Computed values

Zn$_2$PdTa(110) surface in P4/mmm, 8.1 Å film | optB86b-vdW (remark: doubtful: it includes the strain energy of another functional's geometry) | specific surface energy 1.9 J/m^2
Sc4PtAu2Zn in R-3m, Ga substituting for Pt, 1 in 4 | HSE06 | DOS near E$_F$ (about ±0.4 eV) 0.494 states/eV per atom
VCsS$_3$(100) surface in P$\bar{1}$, 10.3 Å film | PBEsol | maximum local spin moment 0.720 μB
GaFe$_2$Mn in Fm$\bar{3}$m | HSE06 (remark: not the ground state) | DOS near E$_F$ (about ±0.2 eV) 0.354 states/eV per atom | electron spin polarization in an energy window around E$_F$ -21.27 % | maximum local spin moment 2.902 μB
Al$_8$La$_3$Sr in P3m1, Ga$_{Al}$ center (site 1 of 4), 1 in 24 | AM05 (remark: doubtful: it includes the strain energy of another functional's geometry) | substitution energy E$_{sub}$ -0.2 eV
BiIrTe in P2$_1$3 | MS2 (remark: doubtful: it includes the strain energy of another functional's geometry) | formation energy from the elements -0.3 eV atom⁻¹
AlPdZr$_2$(110) surface in P4/mmm, 10.6 Å film | PBEsol | specific surface energy 1.7 J/m^2
CoAu3Al6 in P3m1, neutral Au vacancy (next to 8 Al and 3 Au), 40-atom cell, from the pure elements | OFR2 (remark: doubtful: it includes the strain energy of another functional's geometry) | E$_{form}$ 1.3 eV
IrO$_3$ (iridium trioxide) in R$\bar{3}$c, (11$\bar{2}$0) facet, 12.0 Å film | HSE06 | theoretical energy gap 0.0 eV
CoRh$_2$Cr(100) surface in I4/mmm, 5.6 Å film | HSE06 | magnetization M 1.7 μB per atom
GaMg$_2$ in P31m, Mg$_{Ga}^{×}$ center (site 2 of 2), 54-atom cell, Ga-rich | MS-PBEl (remark: doubtful: it includes the strain energy of another functional's geometry) | E$_{form}$ 1.0 eV
Ba4IrRh3Sb4F4 in I-42m | PET-MAD-S 1.6 (machine-learned potential) | formation energy from the elements -2.1 eV atom⁻¹
Ga$_4$Au$_3$La$_2$Mg in P$\bar{4}$m2, C$_{i}^{×}$ center, 30-atom cell | PBEsol | DOS near E$_F$ (about ±0.4 eV) 0.443 states/eV per atom
GaNiPdMn(100) surface in I$\bar{4}$m2, 7.6 Å film | PBEsol | magnetization M 1.1 μB per atom
Fe2SN3 in Pm | PBEsol | magnetization M 0.1 μB per atom
CuMgP in P6$_3$mc | sX-LDA | theoretical minimum direct energy gap 0.952 eV
Co2PtTe6 in P-31m, (11-20) surface, 13.4 Å film | r²SCAN | work function 5.2 eV
GaNbO$_4$ (gallium niobate) in I4$_1$md | r²SCAN | m$_e$* 1.16 m_e
Ta$_2$ZrHfSe$_8$ in Cm, Br$_{Se}$ center (site 6 of 8), 1 in 16 | rVV10 | DOS near E$_F$ (about ±0.4 eV) 0.423 states/eV per atom
Ge3SSeTe in Cm, neutral Se vacancy defect, supercell size: 24 atoms | HSE06@PBE | theoretical widest DOS gap near the Fermi level E$_F$ 0.557 eV | theoretical electronic gap between occupied and empty levels 0.557 eV
InGa6As4Sb3 in P1 | B1WC | theoretical widest DOS gap near the Fermi level E$_F$ 0.428 eV | theoretical electronic gap between occupied and empty levels 0.428 eV
Ta2NbSe6H3 in Cm | optB88-vdW | m$_h$* (harmonic average over directions) 1.120 m_e | mixing enthalpy with respect to R3m TaSe$_2$H and R3m NbSe$_2$H -0.730 meV per atom
Ni$_3$CaSi$_2$ in P6/mmm, Ge$_{Si}$ center, 1 in 12 | LDA (remark: doubtful: it includes the strain energy of another functional's geometry) | substitution energy E$_{sub}$ 0.6 eV
PdNbSi(110) surface in Pnma, 9.7 Å film | optB88-vdW (remark: doubtful: it includes the strain energy of another functional's geometry) | specific surface energy 2.3 J/m^2